[HSE06 on r²SCAN geometries] Ge_i in amorphous Ta₂O₅, q = +1, midgap Fermi level, mean over the most stable site in each supercell (remark: not checked against measurements; a learned potential made the glass; charge or spin leaves the guest in some cells): E_sol vs. isolated Ge atom = -2.98 eV